DFT results

- orthorhombic Ni3Nb in Pmmn, (010)-plane biaxial strain: -1.6%: DFT-PBEsol calculated electronic band gap 0.00 eV
- hexagonal SrBaAs2 in P-6m2: DFT-HSE06 (remark: doubtful: it includes the strain energy of another functional's geometry) formation energy -1.22 eV/atom